{"formula": "triclinic C14H30N4O10", "sg": "P-1, No. 2", "xc": "r2SCAN+rVV10 shifted to the HSE06 gap", "principal refractive index at 589 nm (39° from b)": 1.54, "refractive index at 589 nm at 51° to the c axis": 1.68, "refractive index at 589 nm at 40° to the c axis": 1.71}
{"formula": "trigonal Cu2FeF9", "sg": "P-3m1, No. 164", "xc": "r2SCAN+U shifted to the HSE06 gap", "ordinary refractive index at 589 nm": 2.13, "refractive index at 589 nm for light polarized along c": 2.08}
{"formula": "monoclinic BiSbCl", "sg": "C2/m, No. 12", "xc": "r2SCAN shifted to the HSE06 gap+SOC", "589 nm index of refraction with vibration direction approximately normal to (100)": 3.71, "refractive index at 589 nm at 5° to the c axis": 4.02, "RI at 589 nm (along b)": 4.28}
{"formula": "tetragonal CsNa2Pb2Br7", "sg": "I4/mmm, No. 139", "xc": "r2SCAN shifted to the HSE06 gap+SOC", "ordinary refractive index at 589 nm": 2.45, "refractive index at 589 nm for light polarized along c": 2.26}
{"formula": "monoclinic Tl2PbIn2Cl6", "sg": "C2/m, No. 12", "xc": "r2SCAN+rVV10 shifted to the HSE06 gap", "refractive index approximately perpendicular to (001) at a wavelength of 589 nm": 2.17, "n (λ = 589 nm, E at 5° to a)": 2.19, "RI at 589 nm (along b)": 2.30}
{"formula": "monoclinic C8H20N2O9", "sg": "C2/c, No. 15", "xc": "r2SCAN+rVV10 shifted to the HSE06 gap", "589 nm index of refraction with vibration direction approximately normal to (100)": 1.44, "RI at 589 nm (along b)": 1.53, "refractive index at 589 nm at 8° to the c axis": 1.62}
{"formula": "rhombohedral Sr2Mn(BO3)2", "sg": "R-3m, No. 166", "xc": "r2SCAN+U shifted to the HSE06 gap", "ordinary refractive index at 589 nm": 1.81, "refractive index at 589 nm for light polarized along c": 1.74}
{"formula": "triclinic Zr2ON2", "sg": "P1, No. 1", "xc": "r2SCAN shifted to the HSE06 gap", "n (λ = 589 nm, E at 38° to a)": 2.68, "principal refractive index at 589 nm (42° from b)": 2.70, "principal refractive index at 589 nm (54° from b)": 2.70}
{"formula": "hexagonal BaPdTe", "sg": "P-6m2, No. 187", "xc": "r2SCAN+rVV10 shifted to the HSE06 gap", "ordinary refractive index at 589 nm": 3.95, "refractive index at 589 nm for light polarized along c": 3.30}
{"formula": "monoclinic Tl2Mn2VSe4", "sg": "C2/m, No. 12", "xc": "r2SCAN shifted to the HSE06 gap", "RI at 589 nm (along b)": 3.10, "refractive index at 589 nm at 10° to the c axis": 3.13, "n (λ = 589 nm, E at 27° to a)": 3.15}
{"formula": "monoclinic Na3Nd2AcTe6", "sg": "C2/m, No. 12", "xc": "r2SCAN+rVV10 shifted to the HSE06 gap", "n(589 nm, E ⊥ ab)": 2.76, "RI at 589 nm (along b)": 2.99, "index of refraction along a at a wavelength of 589 nm": 2.99}
{"formula": "monoclinic BiCdO2At", "sg": "P21/m, No. 11", "xc": "r2SCAN shifted to the HSE06 gap+SOC", "RI at 589 nm (along b)": 2.73, "n (λ = 589 nm, E at 43° to a)": 2.91, "refractive index at 589 nm at 35° to the c axis": 2.95}
{"formula": "monoclinic CdGa2Te2Se2", "sg": "C2, No. 5", "xc": "r2SCAN+rVV10 shifted to the HSE06 gap", "RI at 589 nm (along b)": 3.08, "n (λ = 589 nm, E at 65° to a)": 3.15, "refractive index at 589 nm at 22° to the c axis": 3.20}
{"formula": "tetragonal FeGa2Se4", "sg": "I-4, No. 82", "xc": "r2SCAN shifted to the HSE06 gap", "ordinary refractive index at 589 nm": 2.55, "refractive index at 589 nm for light polarized along c": 2.53}
{"formula": "tetragonal YBiO2F2", "sg": "P-4m2, No. 115", "xc": "r2SCAN shifted to the HSE06 gap", "ordinary refractive index at 589 nm": 2.09, "refractive index at 589 nm for light polarized along c": 2.10}
{"formula": "rhombohedral Sr3RhCmO6", "sg": "R-3c, No. 167", "xc": "r2SCAN shifted to the HSE06 gap", "ordinary refractive index at 589 nm": 2.10, "refractive index at 589 nm for light polarized along c": 2.25}
{"formula": "Ba2PmAg5S6", "sg": "C2/m", "xc": "r2SCAN shifted to the HSE06 gap", "RI at 589 nm (along b)": 2.65, "n (λ = 589 nm, E at 29° to a)": 2.70, "refractive index at 589 nm at 34° to the c axis": 2.75}
{"formula": "tetragonal Fr2AgNiF6", "sg": "I4/mmm, No. 139", "xc": "r2SCAN+U shifted to the HSE06 gap", "ordinary refractive index at 589 nm": 2.91, "refractive index at 589 nm for light polarized along c": 1.74}
{"formula": "C8H9NOS", "sg": "P-1", "xc": "r2SCAN+rVV10 shifted to the HSE06 gap", "principal refractive index at 589 nm (38° from b)": 1.63, "n (λ = 589 nm, E at 11° to a)": 1.85, "refractive index at 589 nm at 18° to the c axis": 2.07}
{"formula": "KCe2Cl4F3", "sg": "Cmmm", "xc": "r2SCAN+U shifted to the HSE06 gap", "index of refraction along a at a wavelength of 589 nm": 1.63, "RI at 589 nm (along b)": 1.58, "refractive index at 589 nm for light polarized along c": 1.52}
{"formula": "orthorhombic Al2MoO4(SeO3)2", "sg": "Pnma, No. 62", "xc": "r2SCAN shifted to the HSE06 gap", "index of refraction along a at a wavelength of 589 nm": 1.88, "RI at 589 nm (along b)": 2.06, "refractive index at 589 nm for light polarized along c": 1.92}
{"formula": "HfI4", "sg": "C2/c", "xc": "r2SCAN+rVV10 shifted to the HSE06 gap", "refractive index approximately perpendicular to (001) at a wavelength of 589 nm": 2.42, "RI at 589 nm (along b)": 2.50, "n (λ = 589 nm, E at 9° to a)": 2.51}
{"formula": "Cu2MgO4", "sg": "Cmcm", "xc": "r2SCAN shifted to the HSE06 gap", "index of refraction along a at a wavelength of 589 nm": 5.76, "RI at 589 nm (along b)": 6.29, "refractive index at 589 nm for light polarized along c": 4.47}
{"formula": "Mg4ZnSe5", "sg": "R3m", "xc": "r2SCAN+rVV10 shifted to the HSE06 gap", "ordinary refractive index at 589 nm": 2.26, "refractive index at 589 nm for light polarized along c": 2.23}